## wurtzite InN (space group P63mc), As on In's site, charge +2
DFT (r2SCAN) results
nearest-neighbor As–N distance (4 N atoms): 1.86 Å
harmonic arsenic–nitrogen stretch constant for the 4 closest nitrogen atoms: 10.1 eV/Å²

## BN (space group #216), As atom occupying a B lattice site (AsB), charge state q = 0
hybrid DFT (HSE06) results
remark: from a small supercell, whose images affect the defect strongly
nearest-neighbor As–N distance (3 N atoms): 1.79 Å
harmonic arsenic–nitrogen stretch constant for the 3 closest nitrogen atoms: 20.7 eV/Å²
As–N distance (4th nearest N atom): 1.94 Å
As–N stretching force constant for the 4th nearest N atom: 5.9 eV/Å²

## wurtzite GaN, As atom occupying a Ga lattice site (AsGa), charge state q = 0
DFT (r2SCAN) results
nearest-neighbor As–N distance (3 N atoms): 1.94 Å
harmonic arsenic–nitrogen stretch constant for the 3 closest nitrogen atoms: 8.1 eV/Å²
As–N distance (4th nearest N atom): 2.72 Å
As–N stretching force constant for the 4th nearest N atom: 0.3 eV/Å²

## wurtzite AlN (space group P63mc), As on Al's site, charge +2
DFT (r2SCAN) results
nearest-neighbor As–N distance (4 N atoms): 1.82 Å
harmonic arsenic–nitrogen stretch constant for the 4 closest nitrogen atoms: 14.1 eV/Å²